Simulation summary

formula, symmetry, system, functional, remark, ionization potential [eV]
Sr2TeBr2, P-3m1, "(11-20) surface plane, 4.7 Å thin film", WC, -, 5.52
ordered InP0.5As0.5, Pmn2_1, "(010) surface plane, 17.0 Å thin film", DFT-PBEsol, -, 4.90
InAlSe2, C2/c, "(001) surface, 17.2 Å film", DFT-HSE06, -, 5.18
La2PbI2, P-3m1, "sheet, 3 layers", DFT (LDA), -, 4.68
orthorhombic perovskite lanthanum vanadite, -, "(100) surface plane, 11.0 Å thin film", DFT-HSE06, not the ground state, 4.10
indium niobate, C2/m, "(001) surface plane, 13.3 Å thin film", r²SCAN+rVV10, -, 8.60
CdZn2STe2, P3m1, "(11-20) surface, 8.5 Å film", DFT-HSE06, -, 5.99
ordered Mg0.4Cd0.6S, Imm2, "(100) surface plane, 8.1 Å thin film", HISS+SOC, -, 7.22
Sn3S2Se4, -, sheet, r²SCAN+D3(BJ), -, 6.35
InMnGaF6, P312, "(11-20) surface, 10.9 Å film", DFT-PBEsol, -, 5.45
HgFr2F2Cl2, I4/mmm, "(100) surface plane, 9.9 Å thin film", DFT-PBEsol, -, 5.49
ordered Sn0.8Ge0.2S0.8Se1.2, Cm, "2D sheet, 2 ML", r²SCAN+D3(BJ), -, 6.34
ordered Ga0.6Al0.4P0.2As0.8, Cm, "(010) surface plane, 6.0 Å thin film", HISS+SOC, -, 5.94
Cd3O2Cl2, P21/c, "(001) surface, 6.0 Å film", DFT-HSE06, -, 7.47
CuLa3O6, -, "(110) thin film, film thickness ~10 Å, plane indexed on the ordered lattice", HSEsol, -, 6.21
PdNaO6I, P312, "(11-20) surface plane, 5.1 Å thin film", WC, -, 6.75
BiMnSe2Br, Pnma, "(010) surface plane, 8.0 Å thin film", DFT-HSE06, not the ground state, 5.95
β-cobalt pyroarsenate, C2/m, "(110) surface plane, 5.0 Å thin film", HLE16, -, 8.24
Sb3AsS6, -, sheet, DFT (LDA), doubtful, 5.51
BaCF, C2/m, "(010) surface plane, 6.5 Å thin film", DFT-r2SCAN, -, 4.02
Li2MgTiO4, I-4m2, "(100) surface, 6.0 Å film", DFT-PBEsol, -, 5.59
Ga6P5Sb, Cm, "(010) surface plane, 11.7 Å thin film", r²SCAN+rVV10, -, 5.01
CdV2Cl6, C2/m, "2D sheet, 1 monolayer", r²SCAN+rVV10, not the ground state, 5.37
RhPoBr, C2/m, "sheet, 2 layers", rVV10, -, 5.01
TiAl2PbO6, C2/c, "(001) surface plane, 11.1 Å thin film", vdW-DF-C09, -, 6.14
SnHf3S8, P2/m, "2D sheet, 1 monolayer", HLE16, -, 8.24
ordered Sn0.2Ge0.8Te, Cm, "(010) surface plane, 8.4 Å thin film", HSE06@PBE, -, 4.64
ordered In0.5Ga0.5BAs2, P1, "(010) surface plane, 7.4 Å thin film", HISS, -, 5.64
scheelite scandium vanadate, -, "(001) surface plane, 13.2 Å thin film", DFT-HSE06, -, 8.92
ZnCu2SiS3Te, Cm, "(010) surface plane, 11.3 Å thin film", TM, -, 5.47
Zn3SeTe2, P6_3mc, "(10-10) surface plane, 10.9 Å thin film", DFT-PBEsol, -, 5.15
Ba2NiF6, -, "(0001) film, about 9 Å thick (on the ordered crystal's own axes), with Pb for the outermost Ba", DFT-HSE06, -, 7.80